First-principles data

* gaseous SiMe2(OEt), name: ethoxodimethylsilicon: B2GP-PLYP-D3(BJ)//ωB97X-D3(BJ) (remark: not checked against measurements) vertical ionization energy 7.10 eV, adiabatic ionization energy (AIE) 5.83 eV, EA (vertical) 0.25 eV, EA_adiab 0.87 eV, negative-ion vertical detachment energy 1.52 eV
* gaseous PH2(OSiMe3), name: (trimethylsiloxy)phosphine: r2SCAN-D4//ωB97X-D3(BJ) (remark: not checked against measurements) vertical ionization energy 9.03 eV, adiabatic ionization energy (AIE) 8.10 eV
* gaseous Ru(cod), name: (1,5-cyclooctadiene)ruthenium: r2SCAN-D4//ωB97X-D3(BJ) (remark: not checked against measurements) vertical ionization energy 6.16 eV, adiabatic ionization energy (AIE) 6.09 eV
* gaseous BCl3(NHMe2), name: trichloro(dimethylamine)boron: PBE0-D3(BJ)//ωB97X-D3(BJ) (remark: not checked against measurements) vertical ionization energy 9.87 eV, adiabatic IE to a weakly bound cationic complex of fragments 9.02 eV
* gaseous AsOCl3, name: trichlorooxoarsenic: ωB97M-V//ωB97X-D3(BJ) (remark: not checked against measurements) vertical ionization energy 11.29 eV, adiabatic ionization energy (AIE) 10.55 eV, EA (vertical) 1.44 eV, EA_adiab 2.83 eV, negative-ion vertical detachment energy 4.22 eV
* gaseous RhOBr, name: bromooxorhodium: r2SCAN-D4//ωB97X-D3(BJ) (remark: not checked against measurements) vertical ionization energy 9.54 eV, EA (vertical) 2.36 eV, EA_adiab 2.78 eV, negative-ion vertical detachment energy 3.15 eV
* gaseous W(OMe)4, name: tetramethoxotungsten: ωB97M-V//ωB97X-D3(BJ) (remark: not checked against measurements; far from the other functionals) vertical ionization energy 6.93 eV
* gaseous SnH2Br, name: bromodihydridotin: PBE0-D3(BJ)//ωB97X-D3(BJ) (remark: not checked against measurements) vertical ionization energy 8.57 eV, adiabatic ionization energy (AIE) 7.73 eV, EA (vertical) 1.83 eV, EA_adiab 2.54 eV, negative-ion vertical detachment energy 2.97 eV